First-principles data

Formula; Theory; Remark; Result
amorphous Al66Ta21Hf13 oxide; r²SCAN+rVV10; a learned potential made the glass; "density (d) 5.651 g/cm³; Young's modulus E 153 GPa; mean cationic coordination number ⟨CN⟩ 5.22; average bond length 1.908 Å; formation energy per atom (E_form) -3.24 eV atom⁻¹"
amorphous Hf92Zr8 oxide; r2SCAN meta-GGA; a learned potential made the glass; total dielectric constant (electronic + ionic) 20.9
amorphous Ta23.4Ba9.1O67.5; r²SCAN with HSE06's shift; a learned potential made the glass; "calculated optical band gap (Tauc) 4.86 eV; refractive index n at λ = 633 nm 2.002"
amorphous As34Sb14Te52; r²SCAN with HSE06's shift; "a learned potential made the glass; this method failed a lab check: Tauc gap, between like materials"; calculated optical band gap (Tauc) 0.693 eV
amorphous Si30.8B11.4O15.6N42.2; r2SCAN meta-GGA; a learned potential made the glass; total dielectric constant (electronic + ionic) 6.77
amorphous Si23.7Ta9.2O60.4N6.7; a learned potential; -; "mass per unit volume 3.708 g/cm³; number density 65.82 atoms/nm³; mean cationic coordination number 4.289"
amorphous Zr28.1Mg7.9O64; r²SCAN with HSE06's shift; a learned potential made the glass; "calculated optical band gap (Tauc) 5.16 eV; refractive index n at λ = 633 nm 2.118"
amorphous Si72Y17Sc11 oxynitride with 30% N; HSE06 hybrid DFT; a learned potential made the glass; calculated band gap (tail states included) 4.54 eV
amorphous zirconium-copper-aluminum (54 at.% Zr, 28 at.% Cu and 18 at.% Al); r2SCAN meta-GGA; a learned potential made the glass; "density (d) 6.389 g/cm³; mean coordination number (MCN) 12.1; average bond length 2.978 Å; formation energy per atom (E_form) -0.154 eV atom⁻¹"
amorphous Hf23.4Ba14.9O61.7; r²SCAN with HSE06's shift; a learned potential made the glass; "calculated optical band gap (Tauc) 5.36 eV; refractive index n at λ = 633 nm 1.933"
amorphous Hf31.1Al2.7O66.2; r2SCAN meta-GGA; a learned potential made the glass; total dielectric constant (electronic + ionic) 19.1
amorphous Al13.9Si11.1Hf7.5Zr3.2O64.3; r2SCAN meta-GGA; a learned potential made the glass; total dielectric constant (electronic + ionic) 9.75